Simulation summary

When Sn7Si3 (Imm2, #44) ((001) biaxial strain, ε = +1%) is calculated with r2SCAN+SOC, the density of states within about 0.2 eV of the Fermi energy is 0.483 states/eV per atom.
When Sc6CdB2Sb (P4/mmm, #123) is calculated with PBEsol, the density of states within about 0.2 eV of the Fermi energy is 0.746 states/eV per atom.
When CoAg2Al (R-3m) is calculated with r2SCAN+rVV10, the density of states within about 0.2 eV of the Fermi energy is 0.485 states/eV per atom, the mean Fermi speed is 4.958 10⁵ m/s, the spin polarization near E_F is -43.84 % and the highest spin moment of any atom is 2.078 μB.
We ran r2SCAN on ScAuSi (P-6m2, #187) ((0001) biaxial strain, ε = -1.5%) (remark: doubtful: the average over energy may be far from the value at the Fermi level itself, and can even change the other way) and found that its density of states within about 0.2 eV of the Fermi energy is 0.244 states/eV per atom.
When dhcp Pd (+3% (0001) biaxial strain, out-of-plane dimension fixed) is calculated with PBE, the density of states within about 0.2 eV of the Fermi energy is 2.411 states/eV per atom, the mean Fermi speed is 2.022 10⁵ m/s, the strain energy is 29.46 meV/atom and the half-trace of the in-plane stress tensor (compression negative) is 9.196 GPa.
When VWS3Se (P3m1, #156) (cell parameters taken from TaWS3Se) is calculated with PBE+D3(BJ), the density of states within about 0.2 eV of the Fermi energy is 0.235 states/eV per atom, the spin polarization near E_F is -45.98 % and the highest spin moment of any atom is 0.708 μB.
We ran LDA on CuCo7 (P4/mmm, #123) and found that its density of states within about 0.2 eV of the Fermi energy is 1.227 states/eV per atom, its spin polarization near E_F is -69.84 % and its highest spin moment of any atom is 1.592 μB.
We ran LDA on CuTlO2 (P63/mmc, #194) (remark: doubtful) and found that its density of states within about 0.2 eV of the Fermi energy is 0.235 states/eV per atom.
When BiI (Fm-3m, #225) is calculated with optB88-vdW, the density of states within about 0.2 eV of the Fermi energy is 0.845 states/eV per atom and the mean Fermi speed is 10.20 10⁵ m/s.
When Ag (Fm-3m, #225) is calculated with rSCAN, the density of states within about 0.2 eV of the Fermi energy is 0.258 states/eV per atom and the mean Fermi speed is 14.71 10⁵ m/s.
We ran PBE on ScMo2Cr (P2/m) and found that its density of states within about 0.2 eV of the Fermi energy is 1.065 states/eV per atom and its mean Fermi speed is 3.507 10⁵ m/s.
When Ta3NbCN3 (Cm, #8) is calculated with SCAN, the density of states within about 0.2 eV of the Fermi energy is 0.278 states/eV per atom.
When WTiN2 (P-3m1, #164) (cell parameters taken from WMoN2) is calculated with PBE, the density of states within about 0.2 eV of the Fermi energy is 0.211 states/eV per atom and the mean Fermi speed is 4.088 10⁵ m/s.
When AuGaSeTe (R3m, #160) ((0001) biaxial strain, ε = +0.5%) is calculated with PBEsol, the density of states within about 0.2 eV of the Fermi energy is 0.189 states/eV per atom, the mean Fermi speed is 3.929 10⁵ m/s, the strain energy is 0.507 meV/atom and the half-trace of the in-plane stress tensor (compression negative) is 0.651 GPa.
When L11 NiCu (uniaxial [1-100] strain of -0.8%) is calculated with WC (remark: doubtful), the density of states within about 0.2 eV of the Fermi energy is 0.808 states/eV per atom.
When NbMoN2 (R-3m, #166) is calculated with optB88-vdW, the density of states within about 0.2 eV of the Fermi energy is 0.720 states/eV per atom and the mean Fermi speed is 4.943 10⁵ m/s.
We ran r2SCAN on Mo3Ni (Pm-3m) and found that its density of states within about 0.2 eV of the Fermi energy is 0.785 states/eV per atom and its mean Fermi speed is 5.456 10⁵ m/s.
We ran PBE on RuOs (Cmmm, #65) (cell parameters taken from RuFe) and found that its density of states within about 0.2 eV of the Fermi energy is 1.573 states/eV per atom, its mean Fermi speed is 3.938 10⁵ m/s and its highest spin moment of any atom is 0.000 μB.
We ran LDA on AgCu5Sn2 (Pmm2, #25) ((001) biaxial strain, ε = +1.6%) and found that its density of states within about 0.2 eV of the Fermi energy is 0.250 states/eV per atom.
When Pt2NiCu3 (P-3m1) is calculated with revTPSS, the density of states within about 0.2 eV of the Fermi energy is 0.752 states/eV per atom, the spin polarization near E_F is -47.65 % and the highest spin moment of any atom is 0.790 μB.
When FeB4 (Pnnm, #58) ((100) biaxial strain, ε = -2.4%) is calculated with PBEsol, the density of states within about 0.2 eV of the Fermi energy is 0.332 states/eV per atom, the strain energy is 16.97 meV/atom and the half-trace of the in-plane stress tensor (compression negative) is -16.16 GPa.
We ran PBE on PtAg5 (P-3m1, #164) and found that its density of states within about 0.2 eV of the Fermi energy is 0.299 states/eV per atom.
When Ti4ZnPbC2 (P-6m2, #187) (uniaxial [11-20] strain of -2%) is calculated with PBE (remark: doubtful: the average over energy may be far from the value at the Fermi level itself, and can even change the other way), the density of states within about 0.2 eV of the Fermi energy is 0.476 states/eV per atom.
When Ag3CuNi2Sn2 (P-4m2) (-1.6% biaxial strain in the (001) plane) is calculated with r2SCAN, the density of states within about 0.2 eV of the Fermi energy is 0.415 states/eV per atom.
We ran PBE on CuZn (Pm-3m) (on the lattice of AuZn) and found that its density of states within about 0.2 eV of the Fermi energy is 0.290 states/eV per atom and its mean Fermi speed is 12.45 10⁵ m/s.
When PdPb2 (I4/mcm) (at 1 GPa) is calculated with PBEsol, the density of states within about 0.2 eV of the Fermi energy is 0.484 states/eV per atom and the melting temperature is 759.9 K. Measurements on PdPb2 (I4/mcm) at ambient pressure find a melting point of 454 °C.
We ran optB86b-vdW on WTaS4 (P-6m2) and found that its density of states within about 0.2 eV of the Fermi energy is 0.391 states/eV per atom.
When Ti2Nb3Mo3 (Pmm2, #25) ((010) biaxial strain, ε = -1.2%) is calculated with PBE, the density of states within about 0.2 eV of the Fermi energy is 1.210 states/eV per atom, the strain energy is 3.981 meV/atom and the half-trace of the in-plane stress tensor (compression negative) is -2.927 GPa.
We ran SCAN on ZnCdAl (P4mm, #99) and found that its density of states within about 0.2 eV of the Fermi energy is 0.263 states/eV per atom and its mean Fermi speed is 10.89 10⁵ m/s.
We ran LDA on NiRu (P4/mmm) and found that its density of states within about 0.2 eV of the Fermi energy is 1.245 states/eV per atom and its mean Fermi speed is 4.072 10⁵ m/s.
We ran PBE on Pt4Ge3 (C2/m, #12) and found that its density of states within about 0.2 eV of the Fermi energy is 0.389 states/eV per atom.
When HfTiN2 (P4/mmm) is calculated with rev-vdW-DF2, the density of states within about 0.2 eV of the Fermi energy is 0.400 states/eV per atom and the mean Fermi speed is 7.494 10⁵ m/s.